Computed values

Formula & Symmetry & System & Method & Remark & Result \\
\hline
TaCrMo₄ & P2/m & - & HSE06 & - & theoretical band-gap energy 0.0 eV \\
TiCu5In2 & P4/mmm & neutral Cu-on-In antisite (14-fold site), 32-atom cell & HSE06 & - & electronic DOS in a window of about ±0.4 eV centered on the Fermi energy 0.307 states/eV per atom \\
MoCoPt₁₄ & P4/mmm & neutral platinum vacancy (site 3 of 5), cell size N_atoms = 32 & r2SCAN & doubtful & net spin magnetization integrated over the cell 9.256 Bohr magnetons \\
Zr₄CoPd & P4/mcc & neutral palladium vacancy, 24-atom simulation cell, with respect to the elemental phases & r2SCAN & - & energy of formation 2.5 eV \\
Mg₃MnO₄ & Cmmm & neutral manganese vacancy, cell size N_atoms = 32 & PBEsol+DMFT & - & maximum long-time d-shell magnetic moment in the paramagnetic phase 4.827 Bohr magnetons; maximum equal-time d-shell moment 4.844 Bohr magnetons \\
ZrSeTe & - & neutral Te vacancy in a sheet, 48-atom cell & BEEF-vdW & doubtful & E_vac − EF 5.0 eV \\
AgCu₂BiF₈ & I4̄ & neutral silver on the copper site (site 2 of 2), cell size N_atoms = 24 & r2SCAN & - & max. atomic spin moment ms 0.758 Bohr magnetons \\
Al₅As₃Se₃ & Pm & neutral aluminum vacancy (next to 4 As), 33-atom simulation cell, with respect to the elemental phases & r2SCAN & - & energy of formation 4.6 eV \\
Nb₂CrFe₂Ru & C2/m & - & RPA@PBEsol & doubtful: it includes the strain energy of another functional's geometry & mixing energy relative to Nb₂CrFe₃ and Nb₂CrRu₃ in the R3̄m structure 1.295 meV/atom \\
RhGeTe & Pbca & bismuth replacing tellurium, 1 of 8 replaced & r2SCAN & - & cell length a 6.364 Å; unit-cell parameter b 6.466 Å; unit-cell edge length c 11.67 Å; mean distance between the dopant and its 4 nearest neighbours 2.764 Å; relative variation of the volume per atom 0.732 % \\
Cs4RhO4 & C2/m & (010) surface, 6.6 Å film & r²SCAN+D3(BJ)-ATM & - & max. atomic spin moment ms 1.430 Bohr magnetons \\
GaAl₂AsSb₂ & Cm & (010) surface plane, 6.4 Å thick layer & WC & doubtful: it includes the strain energy of another functional's geometry & surface energy per unit area 0.7 J/m² \\
Tl2CdSiTe4 & I-42m & - & PBEsol & - & orientationally averaged effective hole mass (harmonic average) 0.381 m0 \\
Sc6SnPbS & P3m1 & - & r2SCAN & - & theoretical band-gap energy 0.0 eV \\
SrZrO₃ & Pnma & germanium replacing oxygen (site 1 of 2), 1 of 24 replaced & HISS & - & theoretical largest gap near EF 2.271 eV; theoretical ε(lowest unoccupied) − ε(highest occupied) 1.924 eV; net spin magnetization integrated over the cell 2 Bohr magnetons; max. atomic spin moment ms 0.744 Bohr magnetons \\
Fe₇Co & Pmmm & - & r2SCAN & - & cell length a 2.840 Å; unit-cell parameter b 4.040 Å; unit-cell edge length c 8.091 Å \\